Computed values

GaHg2CuS4 (I-4)
functional: PET-OMat-S (machine-learned potential)
polycrystalline shear modulus in the Voigt-Reuss-Hill approximation: 24.12 GPa
Young's modulus E in the Hill approximation: 63.85 GPa
elastic stiffness c11: 80.44 GPa
elastic stiffness c12: 51.46 GPa
elastic stiffness c13: 50.56 GPa
elastic stiffness c33: 77.08 GPa